Calculated properties

DFT-LDA predicts that W2ReSSe5 in Cm (-1.5% biaxial strain in the (001) plane) has a density of electronic states g(E) within roughly 0.2 eV on either side of the Fermi level of 0.379 states/eV per atom. GGA-PBEsol gives CrPt2In in P4/mmm (+1.2% biaxial strain in the (001) plane) a maximum site-projected spin moment of 3.515 Bohr magnetons, a total energy per atom referenced to zero strain of 3.102 meV atom⁻¹ and a mean in-plane normal stress in the tension-positive convention of 2.499 GPa.